Within r2SCAN+rVV10//rev-vdW-DF2, the reaction 5/2 Zn(C2H5)2(g) + RuF5(g) → Ru(s) + 5/2 ZnF2(g) + 5/2 C2H4(g) + 5/2 C2H6(g) (remark: this method missed its lab check, putting depositions too far uphill) is found to have a reaction energy (electronic) of -4.60 eV, a reaction free energy at 200 °C with each gas at 1 bar of -7.04 eV, a reaction free energy at 300 °C with each gas at 1 bar of -7.52 eV and a reaction free energy at 400 °C with each gas at 1 bar of -7.99 eV.